Simulation summary

When LiCaHSiO4 [P2_1, No. 4] is calculated with PBE+D3(BJ) (remark: doubtful: it includes the strain energy of another functional's geometry), the formation energy from the elements is -2.57 eV per atom. When LaYSc2O6 [P-3m1, No. 164] is calculated with RPBE (remark: doubtful: it includes the strain energy of another functional's geometry), the formation energy from the elements is -3.41 eV per atom. We ran optB88-vdW on InAuTe [P6_3/mmc, No. 194] and found that its formation energy from the elements is -0.12 eV per atom. When RhAgCu [P3m1, No. 156] is calculated with PW91 (remark: doubtful: it includes the strain energy of another functional's geometry), the formation energy from the elements is 0.15 eV per atom. When ordered Nb0.5Ta0.5 [Pm-3m, No. 221] is calculated with LDA, the formation energy from the elements is 0.00 eV per atom. When CsInBrF2 [Imm2] is calculated with PBE, the formation energy from the elements is -2.07 eV per atom. When Hf4NiAs [P4/mcc, No. 124] is calculated with PBE, the formation energy from the elements is -0.55 eV per atom. When AuBiTe2 [P3m1, No. 156] is calculated with SevenNet-0 (machine-learned potential), the formation energy from the elements is -0.15 eV per atom. When NbTaC [R3m, No. 160] is calculated with RPBE, the formation energy from the elements is -0.51 eV per atom. We ran PBE on In2AlGaO6 [R3, No. 146] and found that its formation energy from the elements is -1.89 eV per atom. When MgGeN2 [P3m1] is calculated with PET-MAD-S 1.6 (machine-learned potential), the formation energy from the elements is -0.54 eV per atom. We ran MACE-MPA-0 (machine-learned potential) on W4Mo3 [C2/m] and found that its formation energy from the elements is 0.00 eV per atom. When Sr2HfZrO6 [P4/mmm, No. 123] is calculated with MACE-MPA-0 (machine-learned potential), the formation energy from the elements is -3.44 eV per atom. We ran PBEsol on Al2GaP3 [Imm2, No. 44] and found that its formation energy from the elements is -0.52 eV per atom. When ordered Hf0.75Zr0.25S2 [Amm2, No. 38] is calculated with PBEsol, the formation energy from the elements is -1.38 eV per atom. We ran LDA on cubic perovskite LaAlO3 (remark: doubtful: it includes the strain energy of another functional's geometry) and found that its formation energy from the elements is -3.66 eV per atom. In experiments on LaAlO3 (perovskite, R-3c), the formation enthalpy is -1801.6 kJ/mol (298 K).